First-principles data

Task: estimate the DFT (r2SCAN) result for CrMn3Pt12 (P4/mmm).
Answer: magnetic polarization J 0.82 T and spin polarisation at the Fermi level 28 %

Task: estimate the r2SCAN+rVV10 shifted to the HSE06 gap result for C6H4AgN5 (P-1).
Answer: static refractive index n(0) 1.89, high-frequency relative permittivity 3.59, refractive index at 589 nm 1.95, zero-frequency electronic birefringence Δn(0) 0.497, birefringence Δn at 589 nm 0.556 and Vd 21

Q: What does DFT (r2SCAN) give for CuMg₅Zn (P4/mmm)?
A: The reflection dip wavelength λ_dip is 720 nm and the reflectance at the dip is 71 %.

Q: What does r2SCAN+rVV10 give for La₂Se₃ (P3̄m1)?
A: The E_form is -2.26 eV/atom.
In experiments on La2Se3 (cubic, I-43d), the formation enthalpy is -933 kJ/mol (298 K).